Calculated properties

Au₄La₃Si₄ [Immm, No. 71]; r²SCAN+rVV10; magnetic moment 0.00 μB/atom
Fe₂MnB₄ [Immm, No. 71]; r²SCAN+rVV10; magnetic moment 0.00 μB/atom
α-Co₂SiO₄; r2SCAN; magnetic moment 0.21 μB/atom
Nb₃SbTe₃ [P6₃/m, No. 176]; r²SCAN+rVV10; magnetic moment 0.00 μB/atom